{"formula": "CoPt5(010) slab", "sg": "No. 65", "case": "11.6 Å thin film", "xc": "PBEsol+DMFT", "largest persistent d-electron local moment in the paramagnet [Bohr magnetons]": 1.809, "maximum short-time (τ = 0) d-shell moment [Bohr magnetons]": 2.006}
{"formula": "Fe5Ga(100) slab", "sg": "No. 12", "case": "6.9 Å thin film", "xc": "PBEsol+DMFT", "largest persistent d-electron local moment in the paramagnet [Bohr magnetons]": 2.584, "maximum short-time (τ = 0) d-shell moment [Bohr magnetons]": 2.780}
{"formula": "Sr3TiFe2O9", "sg": "No. 164", "case": "neutral Sr vacancy (V_Sr) (site 1 of 2), calculated in a cell of 45 atoms", "xc": "PBEsol+DMFT", "largest persistent d-electron local moment in the paramagnet [Bohr magnetons]": 3.512, "maximum short-time (τ = 0) d-shell moment [Bohr magnetons]": 3.705}
{"formula": "NiIrCu12", "sg": "P-1", "xc": "PBEsol+DMFT", "largest persistent d-electron local moment in the paramagnet [Bohr magnetons]": 0.240, "maximum short-time (τ = 0) d-shell moment [Bohr magnetons]": 0.988, "QP mass enhancement": 1.205}
{"formula": "VPt2S4Te2", "sg": "No. 12", "case": "2D sheet, 2-layer-thick film", "xc": "PBEsol+DMFT", "largest persistent d-electron local moment in the paramagnet [Bohr magnetons]": 1.333, "maximum short-time (τ = 0) d-shell moment [Bohr magnetons]": 2.128, "QP mass enhancement": 2.769}
{"formula": "Mg2TiAu3(110) slab", "sg": "No. 123", "case": "8.9 Å thin film", "xc": "PBEsol+DMFT", "largest persistent d-electron local moment in the paramagnet [Bohr magnetons]": 1.007, "maximum short-time (τ = 0) d-shell moment [Bohr magnetons]": 1.901, "QP mass enhancement": 1.626}
{"formula": "HfZr2Ti5N8", "sg": "R3m", "case": "O substituting for N (site 6 of 8), 12.5% O", "xc": "PBEsol+DMFT", "largest persistent d-electron local moment in the paramagnet [Bohr magnetons]": 0.156, "maximum short-time (τ = 0) d-shell moment [Bohr magnetons]": 1.456}
{"formula": "manganese ditelluride (MnTe2)", "sg": "No. 164", "case": "2D sheet, 2-layer-thick film", "xc": "PBEsol+DMFT", "largest persistent d-electron local moment in the paramagnet [Bohr magnetons]": 3.235, "maximum short-time (τ = 0) d-shell moment [Bohr magnetons]": 3.447}
{"formula": "D022 vanadium trialuminide", "case": "Sn substituting for Al (Sn_Al) (site 2 of 2), on 1 of 27 sublattice sites", "xc": "PBEsol+DMFT", "largest persistent d-electron local moment in the paramagnet [Bohr magnetons]": 0.157, "maximum short-time (τ = 0) d-shell moment [Bohr magnetons]": 1.859}
{"formula": "V4Ni2P3", "sg": "Amm2", "case": "(010) surface, 5.2 Å film", "xc": "PBEsol+DMFT", "largest persistent d-electron local moment in the paramagnet [Bohr magnetons]": 1.035, "maximum short-time (τ = 0) d-shell moment [Bohr magnetons]": 2.175, "QP mass enhancement": 1.837}
{"formula": "Heusler TiCo2Al", "xc": "PBEsol+DMFT", "largest persistent d-electron local moment in the paramagnet [Bohr magnetons]": 0.360, "maximum short-time (τ = 0) d-shell moment [Bohr magnetons]": 1.583, "QP mass enhancement": 1.676}
{"formula": "TaMn3", "sg": "P3m1", "case": "neutral Ta vacancy (next to 12 Mn and 4 Ta), 36-atom cell", "xc": "PBEsol+DMFT", "remark": "not the ground state", "largest persistent d-electron local moment in the paramagnet [Bohr magnetons]": 3.366, "maximum short-time (τ = 0) d-shell moment [Bohr magnetons]": 3.580}